Formula & Space group & Case & Theory & Remark & Result \\
\hline
amorphous WO$_{3}$, OH coverage 4.1 nm⁻² (native WOx model) & - & reaction O-H* + MoCl5 → O-MoCl4* + HCl at a full inhibitor layer of (dimethylamino)trimethylsilane (bound by SiMe3(NMe2) + H* → SiC3H9* + C2H7N; 2.7 per nm²), in-plane cell area 1.46 nm², pressure of the gas 10 Pa & transition-state theory on rev-vdW-DF2//r2SCAN+rVV10 & not checked against measurements; a product has no bond to the surface, and might desorb; a surface atom is drawn up, over an unknown barrier; from a constrained structure, not a true saddle; its electronic state is in doubt; may be too low, as electrons probably enter the slab's coarsely sampled conduction band; one patch of a glass that a learned potential made; the true top may be higher; with estimated vibrations & log10 of the net rate per site in s⁻¹, ignoring competing reactions (250 °C) -20.3; log10 of the net rate per site in s⁻¹, ignoring competing reactions (400 °C) -15.8; log10 of the net rate per site in s⁻¹, ignoring competing reactions (550 °C) -13.0 \\
diamond cubic Si & Fd-3m & B on Si's site next to Ga on Si's site, charge -1, spin 1/2, about C3v symmetry, nucleus: Si with 3 Si at 2.34 to 2.37 Å and 1 Ga at 2.43 Å, 3.96 Å from the atom with the most spin, mean of 3 alike & HSE06 & probably depends on the cell's size; the isotropic part lacks core polarization & isotropic ²⁹Si hyperfine coupling a -2.15 MHz; axial ²⁹Si hyperfine coupling b (A∥ = a + 2b) -2.87 MHz \\
1,4-di-tert-butyl-1,4-diazabutadiene adsorbed on hydroxylated α-Al2O3(0001), with 15.3 bridging OH per nm² & - & not dissociated, surface concentration 0.73E14 cm-2 & r2SCAN+rVV10 & - & shortest hydrogen bond (O-H···N, from the surface's H to the acceptor) 2.39 Å; largest change in C-N bond length on adsorption 0.011 Å \\
clean W(110) surface & - & reaction HfCp(NMe2)3 → C11H22HfN3* + H* (by C-H scission; HfCp(NMe2)3 = (cyclopentadienyl)tris(dimethylamido)hafnium) at a full inhibitor layer of 1,2,4-triazole (bound by triazole → C2H3N3*; 2.7 per nm²), in-plane cell area 1.48 nm², pressure of the gas 10 Pa & transition-state theory on r2SCAN+rVV10 & not checked against measurements; a product has no bond to the surface, and might desorb; assumes that the H is carried off; with estimated vibrations & log10 of the net rate per site in s⁻¹, ignoring competing reactions (150 °C) -1.1; log10 of the net rate per site in s⁻¹, ignoring competing reactions (250 °C) -2.3; log10 of the net rate per site in s⁻¹, ignoring competing reactions (350 °C) -3.0 \\
clean (110) surface of RuAl & - & C atom (bonded to 3 F and C; one of 2 alike) of intact adsorbed hexafluoroacetylacetone (enol), adsorbed at an areal density of 1.00/nm² & RPBE ΔSCF on r2SCAN+rVV10 geometries & not checked against measurements & core-level C 1s binding-energy shift (relative to C bonded to 3 F and C in gaseous Hhfac, 1.32, 1.34, 1.35 and 1.54 Å from its heavy neighbours, after adding the adsorbate-free surface's work function) -2.46 eV \\
c-indium sesquioxide & - & nearest-neighbor Ga$_\text{In}$–H$_\text{i}$ pair, charge +1, on the In site with 6 O at 2.13 to 2.23 Å, atom: In with 6 O at 2.16 to 2.21 Å, 2.3 Å from the defect & r²SCAN & - & Bader charge of In (ground state) 1.94 e; change in the Bader charge of In (from the perfect crystal) 0.00 e \\
an isolated pair of neutral Nb and Rh atoms & - & lowest electronic state found, spin-unrestricted & scalar-relativistic LDA & unlike r2SCAN's & net number of unpaired spins (0.4 Å apart) 0.00; net number of unpaired spins (0.45 Å apart) 2; net number of unpaired spins (0.5 Å apart) 2 \\
solid Rh(C5Me5)(cod) & - & molecular solid, space group: P21/c, formula units per primitive cell: 4, packing: hypothetical, from the Co analog & r2SCAN+rVV10//rev-vdW-DF2 & the same calculation in rev-vdW-DF2 missed its lab check on differences between like compounds; melting and decomposition are ignored; a very soft mode may overstate the entropy and pressure & log10 of the vapor pressure in Pa (25 °C) -3.2; log10 of the vapor pressure in Pa (75 °C) -0.4; log10 of the vapor pressure in Pa (125 °C) 1.7; log10 of the vapor pressure in Pa (175 °C) 3.3; sublimation temperature at a vapor pressure of 1 Torr 409 K \\